Relaxed structures from a DFT study of the etch step (*N)2(*NH)HfF + HCl(g) → (*N)2HfClF···*NH2 (HCl adding across the Hf-N back bond (to *NH); Hf in place of the reacting Si atom; the site also has a dative bond to *NH) on β-Si3N4(0001) with 6.0 NH2 and 6.0 NH per nm²

They can include metastable forms, forms that only their symmetry keeps from distorting, and reference structures, such as a clean host or a free molecule. Many lattices were held, and may come from another functional. Learned potentials proposed many of the starting structures, and made any amorphous part.

A slab (1 Cl, 1 F, 44 H, 1 Hf, 68 N and 44 Si atoms), relaxed in r2SCAN+rVV10 with the first 60 atoms held:
159
Lattice="13.1581 0 0 -6.5791 11.3953 0 0 0 22.5" pbc="T T F"
H 10.907 0.976 6
H 6.859 1.361 6
H 1.971 1.461 6
H 4.328 4.775 6
H 0.28 5.159 6
H 8.55 5.26 6
H -2.251 8.573 6
H 6.859 8.958 6
H 1.971 9.058 6
H 4.546 1.866 6.36
H -0.657 2.727 6.36
H 9.269 3.005 6.359
H -2.033 5.664 6.36
H 5.922 6.525 6.36
H 2.689 6.803 6.359
H 4.546 9.463 6.36
H -0.657 10.323 6.36
H -3.89 10.602 6.359
N 8.772 0 7.197
Si 10.487 0.212 7.197
Si 7.731 1.379 7.197
Si 1.52 2.207 7.197
N -0.203 2.392 7.197
N 4.609 2.426 7.197
N 8.752 2.779 7.197
N 2.193 3.798 7.197
Si 3.908 4.011 7.197
Si 1.152 5.177 7.197
Si 8.099 6.006 7.197
N -1.97 6.225 7.197
N 6.376 6.191 7.197
N 2.173 6.577 7.197
N -4.386 7.597 7.197
Si -2.672 7.809 7.197
Si 7.731 8.975 7.197
Si 1.52 9.804 7.197
N -0.203 9.989 7.197
N 4.609 10.023 7.197
N -4.406 10.375 7.197
N 4.386 0 8.649
N 10.985 1.02 8.649
N 1.97 1.372 8.649
N 6.783 1.406 8.649
Si 5.059 1.591 8.649
Si -1.152 2.42 8.649
Si 9.251 3.586 8.649
N -2.193 3.799 8.649
N 4.406 4.818 8.649
N 0.203 5.205 8.649
N 8.549 5.171 8.649
Si -1.52 5.389 8.649
Si 5.427 6.218 8.649
Si 2.672 7.384 8.649
N 4.386 7.597 8.649
N -2.173 8.617 8.649
N 1.97 8.969 8.649
N 6.782 9.003 8.649
Si 5.059 9.188 8.649
Si -1.152 10.017 8.649
Si -3.908 11.183 8.649
N 8.771 0.012 10.132
Si 10.493 0.205 10.108
Si 7.731 1.399 10.106
Si 1.521 2.194 10.127
N -0.217 2.398 10.105
N 4.613 2.417 10.089
N 8.756 2.8 10.1
N 2.196 3.795 10.142
Si 3.91 4.004 10.104
Si 1.161 5.181 10.11
Si 8.082 6.004 10.098
N -1.945 6.216 10.097
N 6.36 6.193 10.092
N 2.175 6.593 10.099
N 8.772 7.584 10.124
Si -2.667 7.795 10.099
Si 7.738 8.967 10.096
Si 1.511 9.811 10.098
N -0.211 9.984 10.089
N 4.616 10.016 10.093
N -4.37 10.333 10.068
N 1.979 1.312 11.499
Si 5.05 1.572 11.535
Si -1.182 2.415 11.537
N -2.178 8.604 11.549
Si -1.155 9.991 11.544
Si -3.895 11.166 11.497
N 10.991 0.998 11.583
N 6.778 1.443 11.563
Si 9.242 3.624 11.553
N -2.197 3.812 11.637
N 4.409 4.816 11.558
N 0.232 5.185 11.581
N 8.532 5.194 11.56
Si -1.49 5.396 11.562
Si 5.416 6.221 11.551
Si 2.664 7.413 11.555
N 4.385 7.608 11.639
N 1.952 8.985 11.553
N 6.803 9.039 11.556
Si 5.082 9.191 11.551
N -2.18 11.371 11.615
N 4.429 2.425 12.892
N 8.744 2.743 12.934
N -2.024 6.268 12.93
N 6.431 6.26 12.922
N 2.163 6.562 12.949
N -0.167 9.996 12.935
N 4.572 10.049 12.936
Si 10.442 0.195 13.04
Si 7.714 1.38 13.019
N -0.233 2.397 13.019
Si 3.915 4.069 13.041
Si 8.124 6.062 13.007
Si -2.675 7.845 13.026
Si 7.718 9.024 13.034
Si 1.524 9.803 13.021
N -4.458 10.45 12.973
N 8.737 0.006 13.149
Si 1.17 5.175 13.06
N -4.384 7.658 13.166
N 2.235 3.853 13.31
Hf 1.944 1.839 13.513
H -0.304 3.326 13.469
H -2.423 5.638 13.625
H 2.905 6.56 13.648
H 6.085 6.934 13.606
H 4.214 9.409 13.645
H -0.571 10.603 13.645
H -0.817 1.872 13.679
H 4.627 1.911 13.748
H 9.455 2.795 13.657
H -3.716 10.422 13.678
N 6.747 1.378 14.444
N 4.488 4.874 14.441
N 0.12 5.07 14.413
N 8.677 5.232 14.421
N -2.241 8.728 14.432
N 6.727 8.921 14.444
N 2.095 9.007 14.437
N 10.88 0.962 14.514
H 5.458 5.136 14.539
H 8.314 4.302 14.584
H -0.585 5.767 14.59
H 1.764 8.077 14.647
H 6.117 9.707 14.626
F 3.285 0.947 14.673
H -1.271 8.897 14.65
H 6.289 2.219 14.769
H 11.75 0.824 15.023
H 7.063 0.823 15.226
H 10.141 1.211 15.154
H 0.471 4.624 15.249
H 4.047 4.621 15.314
H 8.651 5.783 15.269
H -2.795 8.569 15.26
H 7.26 8.709 15.279
H 2.169 9.58 15.267
Cl 0.693 1.581 15.708
